Simulation summary

free-standing (100) slab of polar orthorhombic (Pca21) Hf₀.₅Zr₀.₅O₂ with 6 cation layers, [001] polar axis, Hf and Zr on alternating atomic planes, HCl adsorbed on both surfaces at 1 per 26 Å² each by r2SCAN+rVV10 (remark: not checked against measurements) → average bond length of 4-fold coordinated O at the positive polar surface 2.18 Å, average q_Bader of O bound to 4 cations (P+ face) -1.33 e, mean distance from OH to its 2 neighboring cations at the surface with positive polarization charge 2.12 Å, mean q_Bader of OH bound to 2 cations (P+ surface) -0.68 e
a free-standing (111) film of 5 cation layers cut from cubic P-43m HfO2, with 2 × (O replaced by NH) on each face per 44 Å² cell by r2SCAN+rVV10 (remark: not checked against measurements; the film left that phase as it relaxed, and what it became depends on the search; sensitive to the arrangement of H) → mean bond length of oxygen with 4 cation neighbours on the face of lower vacuum level E_vac 2.17 Å, mean Bader partial charge of O with cation coordination number 4 at the lower-vacuum-level termination -1.34 e
a free-standing (111) film of 3 cation layers cut from polar orthorhombic (Pca21) ZrO2, polar axis c, with 1 × (F⁻ added on the positive face and O replaced by F on the negative face) per 46 Å² cell by r2SCAN+rVV10 (remark: not checked against measurements) → average bond length of 4-fold coordinated O at the positive polar surface 2.20 Å, average q_Bader of O bound to 4 cations (P+ face) -1.35 e
freestanding (110)-oriented film of rocksalt MgO (Fm-3m, 10 cation layers thick), 2×2 slab, +2 O (as peroxide) per surface per 50 Å² cell by r2SCAN+rVV10 (remark: not checked against measurements) → mean d(M–O_4c) at the surface 1.99 Å, mean Bader charge of 4-coordinate oxygen at the surface -1.63 e, mean bond length of peroxide O bound to 2 cations (at the surface) 2.03 Å, mean Bader charge of peroxide O bound to 2 cations (at the surface) -0.81 e, mean bond length of peroxide O bound to 3 cations (at the surface) 2.09 Å, mean Bader charge of peroxide O bound to 3 cations (at the surface) -0.91 e